First-principles data

r2SCAN predicts that the (11-20) surface of Zn3InAlO6 [R3m] has a surface energy of 1.22 J/m².

r2SCAN gives the (321) surface of Lu3Au3Bi4 [I-43d] (remark: may be polar) a surface energy of 0.79 J/m².

r2SCAN predicts that the (1 0 0) surface plane of Cs2SiB4O9 [No. 5] has a surface energy of 0.65 J/m².

r2SCAN gives the (1 1 0) surface plane of Li2EuSiSe4 [No. 121] a surface energy of 0.45 J/m².

r²SCAN+U gives the (1 1 2) surface plane of Mg7NiO8 [No. 123] a surface energy of 3.18 J/m².

r2SCAN gives the (0 1 2) surface plane of Fe3CoB4 [No. 6] a surface energy of 2.13 J/m².

r2SCAN predicts that the (1 1 -3) surface plane of Sc2Ti3Ge4 [No. 14] has a surface energy of 1.67 J/m².

r2SCAN gives the (1 0 2) surface plane of LiCaP [No. 62] a surface energy of 0.91 J/m².

r2SCAN gives the (1 1 4) surface plane of Zr4AgIn3 [No. 139] a surface energy of 1.38 J/m².

r2SCAN gives the (110) surface of LaNiSi2 [Cmcm] (no spin) a surface energy of 1.35 J/m².

r2SCAN predicts that the (1 1 1) surface plane of B2 ScCd [No. 221] has a surface energy of 1.39 J/m².

r2SCAN gives the (1 1 1) surface plane of HfAu [No. 123] a surface energy of 1.61 J/m².